Simulation summary

Sc3AlN4 (P21/m) by r2SCAN meta-GGA => unit-cell parameter a 5.402 Å, cell length b 3.113 Å, cell parameter along the c axis 10.32 Å, mass density 4.231 g/cm^3, mean nearest-neighbor separation 2.170 Å, β angle of the conventional unit cell 99.69 °
Al4PAsSb2 (Cm), +2% biaxial strain in the (100) plane by HSE06@PBE => calculated smallest valence-to-conduction band gap at the same k-point 0.939 eV
W2SeTe3, sheet, +0.75% uniaxial strain in its plane, at right angles to a shortest lattice vector by HSE06@PBE (remark: doubtful) => electron affinity (EA) 3.14 eV
CdZnIn₄O₈ (No. 216), +1.5% uniaxial strain parallel to [001] by DFT (PBEsol) => average electron effective mass 0.15 m_e
CuPt-ordered GaAlAs₂, P = 1.5 GPa by DFT-LDA (remark: without LO-TO splitting) => highest-frequency Γ mode without LO–TO splitting 375 cm⁻¹
TiWO5 (Pmn21) by PET-OMAD-S (machine-learned potential) => mean atomic volume 13.1 Å³/atom
HfSn₂GeO₈ (No. 47) by DFT-LDA => calculated smallest valence-to-conduction band gap at the same k-point 1.157 eV
Ti2Si3C5 (P3m1), at 10 GPa by SevenNet-0 (machine-learned potential) => mean atomic volume 11.0 Å³/atom
Nb₃WO₈ (No. 10), +2% isotropic strain within the (001) plane by r2SCAN meta-GGA => maximum distance from Nb to its first-shell neighbors 2.098 Å, strain perpendicular to the (001) plane -2.500 %
TiTa3Co8 (P-4m2), -3% biaxial strain in the (001) plane by EAM (force field) => strain energy per atom 18.90 meV per atom, ⟨σ∥⟩ (tension positive) -7.997 GPa
TiPtSi₂ (No. 31) by r2SCAN meta-GGA => near-Fermi-level density of states (DOS, window half-width ≈ 0.2 eV) 0.387 states/eV per atom
Co4TiGeO8 (Cm) by PBE+U => enthalpy of formation -1.97 eV/atom